| Compound | Symmetry | Functional | Modulus of elasticity in shear [GPa] | Young modulus [GPa] | Poisson's ratio | Density [g/cc] | Modulus of hydrostatic compression [GPa] | Universal anisotropy |
|---|---|---|---|---|---|---|---|---|
| Pd9MnSb2 | P4/mmm | r2SCAN | 58.5 | 157 | 0.34 | 11 | 162 | 0.24 |
| Zn2Zr3O | P4_132 | r2SCAN | 73.0 | 185 | 0.27 | 7.20 | 134 | 0.00 |
| VCrMnRu | F-43m | r2SCAN | 96.6 | 242 | 0.25 | 7.98 | 164 | 0.03 |
| MnTl2GeTe4 | I-42m | r2SCAN+rVV10 | 14.2 | 36.4 | 0.28 | 7.01 | 27.3 | 0.20 |